rev-vdW-DF2//r²SCAN+rVV10 run on OH-terminated amorphous HfO₂ (6.7 OH nm⁻²), reaction O-H* + Hf(NMe2)4 → O-Hf(NMe2)3* + HNMe2 (Hf(NMe2)4 = tetrakis(dimethylamido)hafnium) at a full inhibitor layer of butylphosphonic acid (bound by BuPO3H2 + OH* → PC4H10O3* + H2O; 3.3 per nm²), less one molecule per cell,, in-plane cell area 1.19 nm² (remark: not checked against measurements; one patch of a glass that a learned potential made) finished: transition-state energy referenced to the reactants at infinite separation = -0.66 eV, transition-state energy relative to the adsorbed state = 0.20 eV, transition-state energy difference between the inhibited and uninhibited surfaces (inhibited − uninhibited, each at its best site) = 1.01 eV
DD-PBE0 on HSE06 geometries run on β-silicon nitride (P6₃/m, #176), Ti–H defect pair (Ti_Si–Hᵢ), charge -2, spin 1/2, about Cs symmetry, nucleus: N with 2 Si at 1.67 Å and 1 Ti at 1.93 Å, 1.93 Å from the atom with the most spin finished: a_iso(¹⁴N) = -3.46 MHz, axial part b of the ¹⁴N hyperfine interaction (A∥ = a_iso + 2b) = -0.33 MHz, e²Qq/h (¹⁴N) = 1.56 MHz, integrated spin magnetization in the atom's Voronoi volume = -0.003 electrons
PBEsol on HSE06 geometries run on diamond cubic silicon, As–N defect pair (As_Si–Nᵢ), charge +1, spin 1/2, about C1 symmetry, nucleus: Si with 4 Si at 2.36 to 2.45 Å, 5.67 Å from the atom with the most spin (remark: this charge is never the stable one; the isotropic part lacks core polarization) finished: isotropic hyperfine constant a(²⁹Si) = -76.4 MHz, silicon-29 dipolar hyperfine coupling constant (A∥ − A_iso)/2 = -6.02 MHz
PBEsol ΔSCF on r²SCAN geometries run on tungstenite (tungsten disulphide) (P6₃/mmc, #194), Nb at the W position (NbW), 2H polytype, at the measured lattice, charge -1, atom: W with 6 S at 2.40 Å, 3.2 Å from the defect (remark: such values missed their lab check, which had only other elements) finished: EB(W 4f) − EB(W 4f, perfect crystal) = -0.50 eV
ωB97M-V//ωB97X-D3(BJ) run on gaseous ClO2F, name: fluorodioxochlorine (remark: not checked against measurements) finished: vertical ionization energy = 12.96 eV, adiabatic ionisation potential (AIP) for forming the cation as weakly bound fragments = 12.53 eV, EA_vert = 0.23 eV, EA_ad (anion greatly elongated) = 2.31 eV
r²SCAN ΔSCF on HSE06 geometries run on 4H-SiC substrate with its polar faces covered by nitrided SiO₂, C atom (bonded to 4 Si at 1.85 to 1.97 Å; 3.7 Å from the defect's centre; 3.9 Å into the 4H-SiC from the interface at the Si face (0001) of 4H-SiC) at interstitial H (charge -1; 2.5 Å into the 4H-SiC from the interface at the Si face (0001) of 4H-SiC) in a stack (remark: atoms' shifts narrowly missed their lab check; one small model of the interface) finished: XPS binding-energy shift of C 1s from the same atom's defect-free value = -0.60 eV
HSE06 ΔSCF on r²SCAN+rVV10 geometries run on CH₃-terminated amorphous SiO₂ (4.1 Si-CH₃ nm⁻²), C atom (in C4F5; bonded to 2 F and 2 C) of reacted hexafluorobutadiene (split into C5H3F5 (with CH3 from the slab, with no bond to the surface) and F (on Si)), areal coverage of 0.69 per square nanometer (remark: its lab check passed, but had no case like this; one small patch, and a learned potential made the glass; other products may be lower) finished: C 1s BE (vs. E_vac of the adsorbate-free surface, one-point calibration to experiment) = 295.71 eV
scalar-relativistic r²SCAN run on an isolated pair of neutral O and Ru atoms, lowest electronic state found, relative to the separate atoms (remark: not checked against measurements) finished: interaction energy at a separation of 1 Å = 32.80 eV, interaction energy at a separation of 1.1 Å = 16.37 eV, interaction energy at a separation of 1.2 Å = 6.757 eV, interaction energy at a separation of 1.3 Å = 1.222 eV, interaction energy at a separation of 1.4 Å = -2.101 eV, interaction energy at a separation of 1.5 Å = -4.093 eV
r²SCAN on HSE06 geometries run on 4H-silicon carbide, C–O defect pair (Cᵢ–Oᵢ), 4H structure, spin-1/2 center with net charge +1 and roughly Cs symmetry finished: total spin population on the C atoms = 0.78 electrons, total spin population on the O atoms = 0.00 electrons, total spin population on the Si atoms = 0.22 electrons
HSE06 on r²SCAN geometries run on low-density amorphous InGaZnO₄ (5.24 g/cm³), O atom (bonded to 1 In, 1 Ga and 1 Zn; 3.64 Å from the defect) at an O vacancy (charge +2; the missing O was bonded to 2 In and 2 Zn; nearest metals Zn at 2.3 Å, In at 2.5 Å, Zn at 3.1 Å, Ga at 3.3 Å and In at 3.3 Å) (remark: such values missed their lab check; a learned potential made the glass) finished: C_Q(¹⁷O) = 6.50 MHz
HSE06 + a hydrogenic model with r²SCAN's band mass run on α-germanium monotelluride (R3m, #160), Sc at the Ge position (ScGe) (remark: spin-orbit coupling matters here, and is left out; less sure for a partly filled d or f shell; this method missed its lab check) finished: (1+/0) charge transition level above the VBM = 0.73 eV, (1+/0) charge transition level below the CBM = 0.00 eV
optB88-vdW//rev-vdW-DF2 run on CH₃NH₂* decomposition to CH₃* + NH₂* on an Ni-terminated δ-Ni₂Si(100) slab with axes labelled so that b < a < c (remark: not checked against measurements) finished: reaction energy E_rxn, non-interacting separate adsorbates = -0.08 eV
optB88-vdW//rev-vdW-DF2 run on reaction Zn(Me-amd)* → Zn* + Me-amd* on Ni(111), Me-amd: N,N'-dimethylacetamidinate (remark: this method puts whole depositions too far uphill) finished: reaction energy E_rxn, non-interacting separate adsorbates = -0.36 eV
PBEsol + transition-state theory with r²SCAN vibrations run on Zr₃Al (Pm-3m, #221), Al vacancy (VAl) (remark: the same calculation in r2SCAN missed its lab check on diffusion in compounds) finished: log10(D_defect / cm² s⁻¹) at 300 °C = -19.1
LAK run on Zr₂Ni₂Sn (P4/mbm, #127), at the r2SCAN equilibrium geometry finished: average Fermi velocity = 4.77 ×10⁵ m/s
r2SCAN meta-GGA run on surface vacancy on fcc Cu(110), ideal bulk termination (remark: this method missed its lab check on pure metals' adatoms) finished: migration energy along [-110] = 0.61 eV, Q (E_form + E_mig, diffusion ∥ [-110]) = 0.95 eV, migration energy Em for motion across [-110] = 0.91 eV, activation energy for diffusion perpendicular to [-110] (sum of formation and migration energies) = 1.25 eV